Calculated properties

At the LDA on r²SCAN+rVV10 geometries level, a free-standing (001) slab of antipolar orthorhombic (Pbca) Hf0.5Zr0.5O2 with 6 cation layers (indices on the 10.0×5.2×5.1 Å cell, Hf/Zr in alternate planes, no passivation, 1 Sr_Hf and 1 V_O per 53 Å² supercell, dopants in the top cation layer) (remark: not checked against measurements) shows an E_sol vs. SrO (rock salt, consumed) and HfO2 (monoclinic, released) of -1.196 eV per Sr and a dopant-induced shift in the vacuum-level step ΔE_vac (dopant side minus far side) of -0.68 eV.